At the DFT-PBEsol level, monoclinic Pb6Se5Te (space group C2/m) shows a shear modulus (Hill average) of 29.07 GPa, a Young's modulus (Hill average) of 73.41 GPa, a Poisson's ratio (Hill average) of 0.263, a longitudinal speed of sound in a polycrystal of 3.288 km/s and a transverse speed of sound in a polycrystal of 1.866 km/s.